DFT results

Task: estimate the r2SCAN meta-GGA result for the orthorhombic titanium zinc oxide Ti3ZnO (011) surface in Cmcm.
Answer: vacuum work function 3.76 eV